DFT results

Formula  Symmetry  Method  Remark  E_f [eV per atom]  lab value
TiTe4  P4/mcc  DFT-r2SCAN  -  -0.47  -
Mg2CdZn2Te5  I-4m2  DFT (LDA)  doubtful: it includes the strain energy of another functional's geometry  -0.53  -
Hg6SeSTe4  Cm  DFT-r2SCAN  doubtful  -0.19  -
MgHf2Zr  P4mm  DFT-PBEsol  -  0.02  -
MgGa2  I4/mmm  DFT-r2SCAN  -  -0.02  MgGa2 (phase not stated): formation enthalpy -0.11815 eV/atom (referred to solid Mg and solid Ga)
Ta4SnC2P  P-6m2  vdW-DF2  doubtful: it includes the strain energy of another functional's geometry  -0.36  -
Nb4Se7S  P3m1  rVV10  -  -0.82  -
HfTiSi  Pnma  r2SCAN+SOC  doubtful: it includes the strain energy of another functional's geometry  -0.75  -